* Si0.5Ge0.5(100)-(2×1), with one H on each dimer atom, then modified (added HF: 4.9 per nm²), recoil ejection of SiF3 from the surface, kick along the outward normal to the group SiF3 as a whole, which has 1 Si-Ge bond to the surface and whose Si lies 1.44 Å below the highest atom, 1.22 nm² cell at 0 K: r2SCAN molecular dynamics (remark: not checked against measurements; may be off, as the trajectory didn't conserve energy well) estimated kinetic energy of outward center-of-mass motion of escaped SiF3(GeH2) for a recoil of 4.797 eV 0.07 eV
* amorphous In-Ga-Zn-O (In:Ga:Zn = 1:1:2), O atom (neighbours Ga at 1.77 Å (which has 4 O), Zn at 1.92 Å (3 O), Zn at 2.01 Å (3 O); 2.58 Å from the defect) at interstitial H (charge -1; as H on metal; nearest metals Zn at 1.7 Å, Zn at 1.8 Å, Zn at 2.8 Å, Zn at 3.0 Å and In at 3.0 Å): LAK on r2SCAN geometries (remark: such values missed their lab check; a learned potential made the glass; usually not the lowest form at this charge) oxygen-17 quadrupolar coupling C_Q -4.43 MHz, quadrupolar asymmetry parameter η_Q 0.68
* tantalum diboride (space group P6/mmm, hexagonal), Be on the B site (Be_{B}): RPBE on r2SCAN geometries (remark: not checked against measurements) solution energy of Be relative to bulk Be and bulk B -0.27 eV
* gas-phase abstraction Ru(cod)(CO)3 + CH3 → Ru(cyclo[CH2CH2CHCHCH2CHCHCH])(CO)3 + CH4, cod: 1,5-cyclooctadiene: transition-state theory with Eckart tunneling on PBE0-D3(BJ)//ωB97X-D3(BJ) (remark: not checked against measurements) log₁₀[k_∞(100 °C)/(cm³ molec⁻¹ s⁻¹)] -15.1, log₁₀[k_∞(200 °C)/(cm³ molec⁻¹ s⁻¹)] -14.7, log₁₀[k_∞(300 °C)/(cm³ molec⁻¹ s⁻¹)] -14.5, log₁₀[k_∞(400 °C)/(cm³ molec⁻¹ s⁻¹)] -14.3
* Cl diffusion along the coincidence interface of Cu(111) with bcc Ta(110), matched at 14:10 surface cells, rotated by 10.2°, Ta strained by 3.1% and -2.7%: RPBE (remark: the same calculation in r2SCAN missed its lab check; an idealized interface) solute segregation energy from the preferred site in bulk copper (negative for binding) -1.20 eV
* reaction AlH3(N(CH3)3)* → AlH2(N(CH3)3)* + H* on Al-terminated RuAl(100) precovered with 1.9 dmbd per nm², 1.61 nm² cell, dmbd: 2,3-dimethylbutadiene: r2SCAN+rVV10//rev-vdW-DF2 (remark: the same calculation in rev-vdW-DF2 missed its lab check on clean surfaces' barriers) intrinsic activation energy of the surface step, from the adsorbed reactant 1.27 eV, saddle-point energy with respect to the gaseous reactant -0.96 eV
* In-Ga-O in the amorphous phase (In:Ga at. ratio 3:1), O atom (bonded to 2 In and 1 Ga; 3.94 Å from the defect) at interstitial H (charge +1; as a hydroxyl; nearest metals Ga at 2.4 Å, In at 2.6 Å, In at 2.7 Å, In at 2.9 Å and In at 3.1 Å): r2SCAN (remark: such values missed their lab check; a learned potential made the glass) oxygen-17 quadrupolar coupling C_Q 3.83 MHz, quadrupolar asymmetry parameter η_Q 0.12
* Ta4N5 (space group I4/m), H migration by the interstitial mechanism, no tunneling, in the fastest direction, nearly isotropic: r2SCAN + harmonic transition-state theory (remark: not checked against measurements) log10 of the diffusion coefficient in m²/s at 100 °C -32.0, log10 of the diffusion coefficient in m²/s at 400 °C -20.3, log10 of the diffusion coefficient in m²/s at 800 °C -14.8, Arrhenius activation energy E_a of diffusion at 400 °C 1.96 eV, log₁₀[D₀/(m² s⁻¹)] at 400 °C -5.7
* NH2 adsorbed on Ru(10-15) precovered with 2,3-dimethylbutadiene at 1.2 molecules per nm², 1.69 nm² cell, dmbd: 2,3-dimethylbutadiene: optB88-vdW//rev-vdW-DF2 (remark: the same calculation in rev-vdW-DF2 missed its lab check on clean surfaces; the clean surface's cell may differ in width) adsorption energy difference from the bare surface (positive if weaker) 0.01 eV
* one Ga atom on free-standing monolayer 1T-HfS2 with two S vacancies, one in each face and as close as they can be, at its deepest site: r2SCAN+rVV10 (remark: the spin state depends on the k-mesh) Hirshfeld spin moment of Ga 0.01 Bohr magnetons, total magnetisation 1 Bohr magnetons
* alpha-quartz SiO2 (space group P3221), Hf on Si's site next to interstitial O, charge +2, spin 1, about C1 symmetry, nucleus: O with 2 Si at 1.62 Å, 2.78 Å from the atom with the most spin: HSE06 smallest-magnitude principal value of the ¹⁷O hyperfine tensor -1.80 MHz, principal component of A(¹⁷O) with the second-largest magnitude -1.85 MHz, ¹⁷O A-tensor eigenvalue of largest magnitude -6.10 MHz, A_iso^core(¹⁷O) 0.88 MHz
* reaction HfCp2(NH)Cl* → HfCp2(NH)* + Cl* on Hf/N-terminated HfN(100): rev-vdW-DF2 hafnium-chlorine distance in the activated complex (bond being broken) 3.55 Å, magnitude of the imaginary vibrational wavenumber at the saddle point, slab kept rigid 19 cm⁻¹, net Bader charge on the adsorbate in the activated complex -1.19 e, ZPE correction to the forward barrier -0.01 eV